First-principles data

crystal & system & method & remark & result \\
\hline
regular Si-Si bond near the interface of SiO2 on relaxed Si0.25Ge0.75(001) & 0.7 Å into the Si0.25Ge0.75 from interface 2, total charge 0, reaction: Si-Si + NH3 → Si-NH2 + H-Si & HISS & one path at one site in one model; an end point may not be fully relaxed; more than one step, with one saddle converged; the path dips below its start; not checked against measurements & Ea (forward) 2.12 eV \\
oxygen vacancy near the a-SiO2/a-InGaZnO4 interface (model 2) & 0.5 Å into the amorphous InGaZnO4 from interface 2, total charge 0, reaction: the O vacancy + H2 → 2 H on its cations & RPBE & one path at one site in one model; not checked against measurements & Ea (forward) 1.29 eV; reverse activation energy 2.18 eV; EFS − EIS -0.89 eV \\
normal Si-O bond close to the 4H-SiC(11-20)/SiO2 interface & 0.2 Å into the 4H-SiC from interface 1, total charge 0, reaction: Si-O + H2O → Si-OH + H-O & r2SCAN & one path at one site in one model; may include a change elsewhere in the stack; not checked against measurements & Ea (forward) 3.48 eV \\
regular Sn-O bond near the interface of amorphous SiO2 on rutile SnO2(101) & 0.8 Å into the rutile SnO2 from interface 1, total charge 0, reaction: Sn-O + H2 → Sn-H + H-O & HSE06 & one path at one site in one model; the bonds that change differ from those named; not checked against measurements & Ea (forward) 0.66 eV; reverse activation energy 1.64 eV; EFS − EIS -0.98 eV \\
an As dangling bond (backed by one As, one Ga and one In) near the interface of Al2O3 on As-terminated In0.5Ga0.5As(001) & 1.4 Å into the In0.5Ga0.5As from interface 2, the lower As-terminated (001) face of In0.5Ga0.5As against Al2O3, total charge 0, reaction: As-H + H2O → As-OH + H2 & HISS & one path at one site in one model; an end point may not be fully relaxed; may include a change elsewhere in the stack; more than one step, with one saddle converged; the path dips below its start; not checked against measurements & Ea (forward) 2.10 eV \\
near-interface O vacancy in interface model 3 of SiO2 on Si(001) & 0.9 Å into the Si from interface 1, total charge 0, reaction: Si-Si + H2 → Si-H + H-Si & RPBE & one path at one site in one model; not checked against measurements & Ea (forward) 1.54 eV; reverse activation energy 1.76 eV; EFS − EIS -0.23 eV \\
•C(C)_3 defect near the interface of SiO2 on diamond(111) & 0.7 Å into the diamond from interface 2, total charge 0, reaction: C• + H2 → C-H + H & r2SCAN & one path at one site in one model; not checked against measurements & Ea (forward) 0.46 eV; reverse activation energy 0.42 eV; EFS − EIS 0.03 eV \\
an O dangling bond (backed by two Al) near the interface of amorphous Al2O3 on monolayer WSe2 & 1.3 Å into the amorphous Al2O3 from interface 1, total charge 0, reaction: O-H → bare O + H on a nearby anion & RPBE & one path at one site in one model; may include a change elsewhere in the stack; not checked against measurements & Ea (forward) 0.57 eV; reverse activation energy 0.45 eV; EFS − EIS 0.12 eV \\
a regular As-As bond near the interface of Al2O3 on As-terminated GaAs(001) & 1.0 Å into the GaAs from interface 1, the upper As-terminated (001) face of GaAs against Al2O3, total charge +1, reaction: among the atoms of As-H-As, a step that breaks As-As and As-H and forms As-As and As-H & HSE06 & one path at one site in one model; a more direct path may be much lower; not checked against measurements & Ea (forward) 0.95 eV; reverse activation energy 1.26 eV \\
a Ge dangling bond (backed by three O) near the interface of nitrided GeO2 on Ge(001) & 5.1 Å into the amorphous GeO2 from interface 1, total charge 0, reaction: Ge• + HF → Ge-F + H & HISS & one path at one site in one model; the released atom ends up bonded, not free; an end point may not be fully relaxed; more than one step, with one saddle converged; not checked against measurements & Ea (forward) 1.81 eV \\
an O vacancy near the interface of Al2O3 on Al0.25Ga0.75N(0001) & 1.1 Å into the amorphous Al2O3 from interface 2, the N face, (000-1), of Al0.25Ga0.75N against Al2O3, total charge +2, reaction: among the atoms of H in the O vacancy + H on a nearby anion, a step that breaks Al-O, Al-O, O-Al and O-H and forms O-H & HISS & one path at one site in one model; a more direct path may be much lower; not checked against measurements & Ea (forward) 1.88 eV; reverse activation energy 2.34 eV \\
oxygen vacancy (V_O) in the vicinity of the HfO2/Si(001) interface & 2.7 Å into the amorphous HfO2 from interface 1, the upper (001) face of Si against HfO2, total charge +1, reaction: H in the O vacancy → the vacancy + H on a nearby anion & HISS & one path at one site in one model; not checked against measurements & Ea (forward) 2.86 eV; reverse activation energy 1.05 eV; EFS − EIS 1.81 eV \\
oxygen vacancy near the interface between amorphous Al2O3 and SnO(001) & 1.7 Å into the amorphous Al2O3 from interface 1, total charge +1, reaction: H in the O vacancy → the vacancy + H on a nearby anion & r2SCAN+rVV10 & one path at one site in one model; not checked against measurements & Ea (forward) 2.22 eV \\
a regular Al-O bond near the interface of amorphous Al2O3 on amorphous SiO2 & 0.6 Å into the amorphous Al2O3 from interface 1, total charge 0, reaction: among the atoms of Al-O + HF, a step that breaks Al-O, Al-O, Al-F and O-H and forms Al-F, Al-F, O-H and O-H & r2SCAN & one path at one site in one model; a more direct path may be much lower; not checked against measurements & Ea (forward) 2.62 eV; reverse activation energy 2.23 eV \\
threefold-coordinated Si atom bonded to two Si and one O, close to the Al2O3/Si(001) interface & 0.6 Å into the Si from interface 1, the upper (001) face of Si against Al2O3, total charge 0, reaction: Si-H + NH3 → Si-NH2 + H2 & HSE06 & one path at one site in one model; the bonds that change differ from those named; not checked against measurements & Ea (forward) 1.05 eV \\
V_O defect in the interface region of SiO2 on GaN(1-100) & 0.7 Å into the amorphous SiO2 from interface 1, total charge 0, reaction: the O vacancy + H2 → 2 H on its cations & HSE06 & one path at one site in one model; an end point may not be fully relaxed; the path dips below its start; not checked against measurements & Ea (forward) 1.71 eV \\